{"formula": "P on S's site in free-standing monolayer WSSe (Janus 2H)", "xc": "r²SCAN+rVV10", "favored charge state with the Fermi energy at the gap centre [e]": -1}
{"formula": "gold adatom on free-standing monolayer hexagonal BN", "xc": "HSE06", "favored charge state with the Fermi energy at the gap centre [e]": 0.00, "upper end of the range of stable charges [e]": 1, "lower end of the range of stable charges [e]": -1}
{"formula": "substitutional selenium on the tungsten sublattice of a suspended 2H-WSe2 monolayer at 2% compressive biaxial strain", "xc": "HSE06", "favored charge state with the Fermi energy at the gap centre [e]": 0.00, "upper end of the range of stable charges [e]": 1, "lower end of the range of stable charges [e]": -1}
{"formula": "Au_Mo defect in a free-standing 2H-MoTe2 monolayer", "xc": "rev-vdW-DF2", "favored charge state with the Fermi energy at the gap centre [e]": 0.00}
{"formula": "P substituting for Se in free-standing monolayer 1T-SnSe2", "xc": "HSE06", "favored charge state with the Fermi energy at the gap centre [e]": 1, "upper end of the range of stable charges [e]": 1, "lower end of the range of stable charges [e]": -1}
{"formula": "isolated Cl adatom on an unsupported MoSi2N4 monolayer", "xc": "r²SCAN+rVV10", "favored charge state with the Fermi energy at the gap centre [e]": -1}
{"formula": "Sn_Ga point defect in suspended monolayer GaTe", "xc": "rev-vdW-DF2", "favored charge state with the Fermi energy at the gap centre [e]": 1}
{"formula": "free-standing single layer of 1T-PtSe2 with one adsorbed hydrogen atom", "xc": "dielectric-dependent range-separated hybrid r²SCAN", "favored charge state with the Fermi energy at the gap centre [e]": 0.00, "upper end of the range of stable charges [e]": 1, "lower end of the range of stable charges [e]": -1}
{"formula": "intralayer S interstitial in freestanding monolayer 2H-MoS2 under 2% biaxial tensile strain", "xc": "HSE06", "favored charge state with the Fermi energy at the gap centre [e]": 0.00, "upper end of the range of stable charges [e]": 1, "lower end of the range of stable charges [e]": 0.00}
{"formula": "vanadium on Mo's site beside an adatom of H in free-standing monolayer 2H-MoSe2", "xc": "HSE06", "favored charge state with the Fermi energy at the gap centre [e]": 0.00, "upper end of the range of stable charges [e]": 0.00, "lower end of the range of stable charges [e]": -1}
{"formula": "C adatom on free-standing monolayer 2H-WS2", "xc": "HSE06", "favored charge state with the Fermi energy at the gap centre [e]": 0.00, "upper end of the range of stable charges [e]": 1, "lower end of the range of stable charges [e]": 0.00}
{"formula": "O2 on S's site in free-standing monolayer GaS", "xc": "rev-vdW-DF2", "favored charge state with the Fermi energy at the gap centre [e]": 0.00}
{"formula": "H on S's site in free-standing monolayer 1T-ZrS2", "xc": "rev-vdW-DF2", "favored charge state with the Fermi energy at the gap centre [e]": 1}
{"formula": "an adatom of Al on free-standing monolayer InSe", "xc": "rev-vdW-DF2", "favored charge state with the Fermi energy at the gap centre [e]": 1}
{"formula": "Cr substituting for Hf in free-standing monolayer 1T-HfS2", "xc": "HSE06", "favored charge state with the Fermi energy at the gap centre [e]": -1, "upper end of the range of stable charges [e]": 1, "lower end of the range of stable charges [e]": -1}
{"formula": "Ni at the Pd site of monolayer PdSe2 in the pentagonal phase (free-standing)", "xc": "r²SCAN+rVV10", "favored charge state with the Fermi energy at the gap centre [e]": 0.00}
{"formula": "Ag adatom on free-standing monolayer black phosphorus", "xc": "HSE06", "favored charge state with the Fermi energy at the gap centre [e]": 1, "upper end of the range of stable charges [e]": 1, "lower end of the range of stable charges [e]": 0.00}
{"formula": "Cl at the S site of monolayer PdS2 in the pentagonal phase (free-standing)", "xc": "r²SCAN+rVV10", "favored charge state with the Fermi energy at the gap centre [e]": 0.00}
{"formula": "P_Se in free-standing monolayer Janus 2H-MoSSe", "xc": "r²SCAN+rVV10", "favored charge state with the Fermi energy at the gap centre [e]": -1}
{"formula": "neighbouring pair of S vacancies, one in the top and one in the bottom S sublayer, in free-standing monolayer 1T-PtS2", "xc": "HSE06", "favored charge state with the Fermi energy at the gap centre [e]": 0.00, "upper end of the range of stable charges [e]": 1, "lower end of the range of stable charges [e]": -1}
{"formula": "Ag substituting for Sn in free-standing monolayer 1T-SnS2", "xc": "HSE06", "favored charge state with the Fermi energy at the gap centre [e]": 0.00, "upper end of the range of stable charges [e]": 1, "lower end of the range of stable charges [e]": -1}
{"formula": "an adatom of Sb on free-standing monolayer 1T-ZrSe2", "xc": "dielectric-dependent range-separated hybrid r²SCAN", "favored charge state with the Fermi energy at the gap centre [e]": 1, "upper end of the range of stable charges [e]": 2, "lower end of the range of stable charges [e]": -1}
{"formula": "O-for-Se substitution in suspended single-layer SnSe with puckered (phosphorene-like) structure", "xc": "dielectric-dependent range-separated hybrid r²SCAN", "remark": "a charge is only barely stable", "favored charge state with the Fermi energy at the gap centre [e]": 0.00, "upper end of the range of stable charges [e]": 2, "lower end of the range of stable charges [e]": -2}
{"formula": "adsorbed antimony atom on a freestanding β-Sb monolayer", "xc": "HSE06", "favored charge state with the Fermi energy at the gap centre [e]": 0.00, "upper end of the range of stable charges [e]": 0.00, "lower end of the range of stable charges [e]": -1}